crystal & symmetry & system & functional & formation enthalpy [eV] \\
\hline
Sr2GaAl7 & P-4m2, #115 & neutral Al antisite on the Ga site, 40-atom cell, from the pure elements & PBEsol & 0.23 \\